First-principles data

orthorhombic Al2 Ga5 Sb7 (Imm2), neutral interstitial lithium atom, 28-atom cell, from the pure elements; optB88-vdW (remark: doubtful: it includes the strain energy of another functional's geometry); ΔEf: -0.02 eV
trigonal Ge3 Sn1 (P3m1), neutral tin on the germanium site (site 2 of 6), 32-atom cell, Ge-rich; DFT (PBE); ΔEf: -0.17 eV
fcc In, neutral interstitial oxygen atom, 27-atom cell, from the pure elements; DFT (PBEsol) (remark: doubtful: it includes the strain energy of another functional's geometry); ΔEf: -2.01 eV
Sn2Ge5Si (R3m), neutral Ge-on-Sn antisite (next to 1 Ge and 3 Sn), 32-atom cell, from the pure elements; SCAN (remark: doubtful: it includes the strain energy of another functional's geometry); ΔEf: -0.30 eV
SnGe3Se3Te (Pm), neutral Sn-on-Ge antisite (site 2 of 3), 32-atom cell, from the pure elements; DFT-LDA; ΔEf: -0.22 eV
tetragonal Ba1 O4 Sr1 Ti1 (I4mm), neutral oxygen-site vacancy (site 1 of 3), 35-atom cell, from the pure elements; DFT (PBEsol); ΔEf: 5.31 eV
rhombohedral Pt1 Te1 (R-3m), neutral interstitial nitrogen atom, 28-atom cell, Te-rich; DFT (PBE); ΔEf: 3.04 eV
hcp Al (P63/mmc), neutral Al vacancy, 48-atom cell, from the pure elements; DFT (PBE) (remark: doubtful: it includes the strain energy of another functional's geometry); ΔEf: 0.50 eV; vs experiment: Al (Fm-3m): vacancy formation energy 0.67 eV (monovacancy)
rutile TiO2, neutral oxygen-site vacancy, 24-atom cell, O-rich; DFT (PBE); ΔEf: 4.53 eV
monoclinic S2 Se2 Si1 Sn1 (C2), neutral silicon on the tin site, under +3% of biaxial strain in the (001) plane ({110} on the underlying tetragonal axes), 30-atom cell, from the pure elements; DFT (PBEsol); ΔEf: -0.44 eV
Cu (Fm-3m), neutral H interstitial, 27-atom cell, from the pure elements; DFT (PBEsol); ΔEf: 0.31 eV
rhombohedral In2 N8 Sc5 Y1 (R3m), neutral interstitial copper atom, 48-atom cell, from the pure elements; PET-OMat-S+D3(BJ) (machine-learned potential); ΔEf: 4.25 eV
AgCuIn2S4 (I-4), neutral Ag-on-Cu antisite, 32-atom cell, from the pure elements; DFT (PBE); ΔEf: 0.30 eV
hexagonal Nb1 S2 (P6_3/mmc), neutral niobium-site vacancy, 24-atom cell, S-rich; DFT-LDA (remark: doubtful: it includes the strain energy of another functional's geometry); ΔEf: 2.30 eV
tetragonal Fe1 Zr2 (I4/mcm), neutral native iron interstitial, 24-atom cell, Fe-rich; SevenNet-0 (machine-learned potential); ΔEf: 0.52 eV
kesterite Cu2ZnSiSe4, neutral zinc on the copper site (site 2 of 2), 32-atom cell, from the pure elements; PET-OMAD-S (machine-learned potential); ΔEf: -0.16 eV
trigonal Li1 S6 Ti3 (P-3m1), neutral lithium on the titanium site (site 2 of 2), 30-atom cell, from the pure elements; PBE+D3(BJ); ΔEf: 2.65 eV
HfTaNbC3 (P3m1), neutral Nb vacancy, 24-atom cell, from the pure elements; MACE-MPA-0 (machine-learned potential); ΔEf: 5.53 eV
beta-PbO (Pbcm), neutral oxygen-site vacancy, 32-atom cell, Pb-rich; rVV10; ΔEf: 0.93 eV
Al2Cu (C2/m), neutral C interstitial, 36-atom cell, Al-rich; DFT (PBE); ΔEf: 1.38 eV
trigonal As1 Ga2 Sb1 (P3m1), neutral antimony on the arsenic site, 36-atom cell, from the pure elements; WC (remark: doubtful: it includes the strain energy of another functional's geometry); ΔEf: 0.22 eV
orthorhombic Mg2 O5 Zn3 (Imm2), neutral oxygen-site vacancy (site 2 of 3), 30-atom cell, from the pure elements; MACE-MPA-0 (machine-learned potential); ΔEf: 5.30 eV
tetragonal Co1 Ni2 S4 (I4_1/amd), neutral nickel on the cobalt site, 28-atom cell, from the pure elements; r2SCAN+rVV10 (remark: doubtful: it includes the strain energy of another functional's geometry); ΔEf: -0.19 eV
hexagonal P1 W1 (P-6m2), neutral native phosphorus interstitial, 36-atom cell, P-rich; LAK (remark: doubtful: it includes the strain energy of another functional's geometry); ΔEf: 6.02 eV